DFT (r2SCAN) predicts that V2MoCr (space group P4/mmm) has a lightness (L*) of 82, a CIELAB red-green coordinate a* of -2, a CIE 1976 b* coordinate of 0.00 and a chroma in the CIE L*a*b* colour space of 2.